Simulation summary

Crystal, Space group, System, Functional, Calculated energy gap [eV]
InNbO4, Cmmm, -, HSE06@PBE, 4.05
GeSi5, I-4m2, "-1.5% biaxial strain in (110), no Poisson relaxation", GFN1-xTB (tight binding), 0.36